{"compound": "Fe3Pt", "space_group": "P6_3/mmc", "method": "SevenNet-0 (machine-learned potential)", "remark": "without LO-TO splitting", "highest Γ-point phonon frequency [cm⁻¹]": 231}
{"compound": "Ti2WNi", "space_group": "P4/mmm", "method": "EAM (force field)", "remark": "without LO-TO splitting", "highest Γ-point phonon frequency [cm⁻¹]": 260}
{"compound": "Co3Cu2", "space_group": "R-3m", "method": "MEAM (force field)", "remark": "without LO-TO splitting", "highest Γ-point phonon frequency [cm⁻¹]": 256}
{"compound": "Cd2Cs2Po2S", "space_group": "C2/m", "method": "PBEsol", "remark": "without LO-TO splitting", "highest Γ-point phonon frequency [cm⁻¹]": 314}
{"compound": "Al2Cu3Ti", "space_group": "P6_3/mmc", "method": "EAM (force field)", "remark": "doubtful: it relaxed to a cell whose proportions differ from the given one's by over 8%; without LO-TO splitting", "highest Γ-point phonon frequency [cm⁻¹]": 276}
{"compound": "Hf2Se3", "space_group": "P21/m", "method": "PBEsol", "remark": "without LO-TO splitting", "highest Γ-point phonon frequency [cm⁻¹]": 234}
{"compound": "WMn2Ga", "space_group": "P4/mmm", "method": "PET-OMat-S (machine-learned potential)", "remark": "without LO-TO splitting", "highest Γ-point phonon frequency [cm⁻¹]": 285}
{"compound": "BiPSc2", "space_group": "R-3m", "method": "PBEsol", "remark": "without LO-TO splitting", "highest Γ-point phonon frequency [cm⁻¹]": 332}
{"compound": "AsGa2In2N3", "space_group": "P3m1", "method": "PBEsol", "remark": "without LO-TO splitting", "highest Γ-point phonon frequency [cm⁻¹]": 616}
{"compound": "Co2Cu2Ni", "space_group": "I4mm", "method": "EAM (force field)", "remark": "without LO-TO splitting", "highest Γ-point phonon frequency [cm⁻¹]": 292}
{"compound": "AgHfNb", "space_group": "P4/nmm", "method": "PBEsol", "remark": "without LO-TO splitting", "highest Γ-point phonon frequency [cm⁻¹]": 234}
{"compound": "Sc3TeSe", "space_group": "P21/m", "method": "SevenNet-0 (machine-learned potential)", "remark": "without LO-TO splitting", "highest Γ-point phonon frequency [cm⁻¹]": 231}
{"compound": "Hf2Sn", "space_group": "I4/mcm", "method": "PET-OMAD-S (machine-learned potential)", "remark": "without LO-TO splitting", "highest Γ-point phonon frequency [cm⁻¹]": 251}
{"compound": "CoNi3Pt2", "space_group": "P-3m1", "method": "SevenNet-0 (machine-learned potential)", "remark": "without LO-TO splitting", "highest Γ-point phonon frequency [cm⁻¹]": 306}
{"compound": "BiInSn3", "space_group": "P2_1/m", "method": "PBEsol", "remark": "without LO-TO splitting", "highest Γ-point phonon frequency [cm⁻¹]": 100}
{"compound": "Cr2Ag2SbS6", "space_group": "C2/m", "method": "PBEsol", "remark": "without LO-TO splitting", "highest Γ-point phonon frequency [cm⁻¹]": 393}
{"compound": "Ag7Pd5", "space_group": "C2/m", "method": "PBEsol", "remark": "without LO-TO splitting", "highest Γ-point phonon frequency [cm⁻¹]": 203}
{"compound": "Al2B2Mn3", "space_group": "Cmmm", "method": "PET-OMat-S (machine-learned potential)", "remark": "without LO-TO splitting", "highest Γ-point phonon frequency [cm⁻¹]": 893}
{"compound": "AgAuK2Te2", "space_group": "P-6m2", "method": "MACE-MPA-0 (machine-learned potential)", "remark": "without LO-TO splitting", "highest Γ-point phonon frequency [cm⁻¹]": 144}
{"compound": "MoNbW2", "space_group": "Immm", "method": "PBEsol", "remark": "without LO-TO splitting", "highest Γ-point phonon frequency [cm⁻¹]": 273}
{"compound": "Ag4Ba3Sn2", "space_group": "C2/m", "method": "PET-OMat-S (machine-learned potential)", "remark": "without LO-TO splitting", "highest Γ-point phonon frequency [cm⁻¹]": 151}
{"compound": "NbCrGaC", "space_group": "P63mc", "method": "PBEsol", "remark": "without LO-TO splitting", "highest Γ-point phonon frequency [cm⁻¹]": 676}
{"compound": "AuMg4Pd3", "space_group": "R-3m", "method": "EAM (force field)", "remark": "without LO-TO splitting", "highest Γ-point phonon frequency [cm⁻¹]": 289}
{"compound": "O4PtTi", "space_group": "I4_1md", "method": "PBEsol", "remark": "without LO-TO splitting", "highest Γ-point phonon frequency [cm⁻¹]": 755}
{"compound": "Br6MgSc2", "space_group": "C2/m", "method": "rVV10", "remark": "without LO-TO splitting", "highest Γ-point phonon frequency [cm⁻¹]": 273}
{"compound": "F6FeY", "space_group": "C2/m", "method": "SevenNet-0 (machine-learned potential)", "remark": "without LO-TO splitting", "highest Γ-point phonon frequency [cm⁻¹]": 535}
{"compound": "ScHfRhCo", "space_group": "F-43m", "method": "PBEsol", "remark": "without LO-TO splitting", "highest Γ-point phonon frequency [cm⁻¹]": 246}
{"compound": "CsF6LiZr", "space_group": "P312", "method": "PBEsol", "remark": "without LO-TO splitting", "highest Γ-point phonon frequency [cm⁻¹]": 567}
{"compound": "Mo4TaW3", "space_group": "Immm", "method": "PBEsol", "remark": "without LO-TO splitting", "highest Γ-point phonon frequency [cm⁻¹]": 252}
{"compound": "Pt12W", "space_group": "Im-3", "method": "PBEsol", "remark": "without LO-TO splitting", "highest Γ-point phonon frequency [cm⁻¹]": 194}
{"compound": "ordered Cd0.8Zn0.2S0.2Se0.8", "space_group": "R3m", "method": "PET-MAD-S 1.6 (machine-learned potential)", "remark": "without LO-TO splitting", "highest Γ-point phonon frequency [cm⁻¹]": 282}
{"compound": "Cl3K2Tl", "space_group": "Immm", "method": "PET-OMAD-S (machine-learned potential)", "remark": "without LO-TO splitting", "highest Γ-point phonon frequency [cm⁻¹]": 139}